First-principles data

Crystal & Case & Theory & Remark & Adsorption energy (negative if bound) [eV] \\
\hline
CpH adsorbed on α-cristobalite SiO2(101) with 4.9 single silanols per nm² & coverage 0.61 per nm², intact & HSE06-D3//r2SCAN+rVV10 & the same calculation in r2SCAN+rVV10 missed its lab check & -0.59 \\